Simulation summary

Li2MgZnSb2 (P-4m2); PBEsol; Debye characteristic temperature from elastic data: 294.4 K
tetragonal Cu2AuSiS4 (I-42m); r²SCAN+D3(BJ); formation energy from the elements: -0.5 eV/atom
Sr3YAl8 (P3m1); OFR2 (remark: doubtful: it includes the strain energy of another functional's geometry); formation energy from the elements: -0.3 eV/atom
monoclinic InSiTe2S (C2), P = 2 GPa; rVV10; wavenumber of the lowest-lying optical phonon at the Brillouin zone centre (negative if imaginary): 27.52 cm⁻¹
cubic InCuNi (F-43m), constrained to the NiAuIn lattice; TM; calculated band gap: 0.0 eV
tetragonal GaCuSiSe4 (I-4); PET-OMAD-S (machine-learned potential); wavenumber of the lowest-lying optical phonon at the Brillouin zone centre (negative if imaginary): 71.90 cm⁻¹
Al2NP (Pmn21), +3% biaxial strain in the (001) plane; PET-OMAD-S (machine-learned potential); strain energy per atom: 21.16 meV/atom; avg. in-plane stress (+ = tension): 7.561 GPa
tetragonal Pd2LaMg (P4/mmm); PBEsol (remark: doubtful); electronic DOS in a window of about ±0.2 eV centered on the Fermi energy: 0.441 states/eV per atom